Calculated properties

When Rh7Ni2 [P-31m] is calculated with HSE06 hybrid DFT, the average DOS within approximately ±0.2 eV of the Fermi level is 0.658 states/eV per atom, the spin polarisation near the Fermi level is 3.89 % and the largest local spin magnetic moment μ_spin is 1.367 μ_B.
We ran DFT (PBEsol) on MoMnFeZn [F-43m] (-1.5% biaxial strain in the (001) plane) and found that its V/N is 12.0 Å³ per atom.
When TiSnSe₂Te₂ [P2/m, No. 10] is calculated with r²SCAN+D3(BJ), the average DOS within approximately ±0.2 eV of the Fermi level is 0.325 states/eV per atom, the modulus of rigidity (Hill average) is 14.53 GPa, the isotropic Young's modulus in the Voigt–Reuss–Hill (VRH) scheme is 37.67 GPa and the ν (Hill average) is 0.296.
When Sr4Ga6O12S [I-43m] (+1.5% biaxial strain in the (001) plane) is calculated with r2SCAN meta-GGA, the calculated density is 3.801 g/cm3, the average nearest-neighbor distance ⟨dNN⟩ is 1.995 angstrom, the minimum first-shell distance around O is 1.841 angstrom, the maximum first-shell bond length around oxygen is 1.846 angstrom and the ε⊥ (normal to the (001) plane) is -2.183 %.
We ran DFT (PBEsol) on CsNa₂TaSe₄ [I4̄2m, No. 121] and found that its CBM effective mass is 0.91 m_0.
When Sc₂Co₃Fe [P6₃/mmc, No. 194] is calculated with r2SCAN meta-GGA (remark: doubtful), the lowest q = 0 optical phonon frequency ν_opt (minus sign if imaginary) is 72.80 cm-1.
Experiment gives unstrained MnCo2Si (Fm-3m) a saturation moment per atom of 1.27 μB. When Heusler MnCo₂Si (-1% biaxial strain in the (111) plane) is calculated with MS-PBEl, the net magnetic moment μ is 1.25 μ_B/atom.
We ran DFT (PBEsol) on Ti6MnSb2 [P-62m] and found that its calculated density is 6.363 g/cm3, its average nearest-neighbor distance ⟨dNN⟩ is 2.627 angstrom, its unit cell dimension a is 7.277 angstrom, its unit-cell edge length c is 3.332 angstrom and its mean distance between the manganese site and the 6 closest atoms is 2.414 angstrom.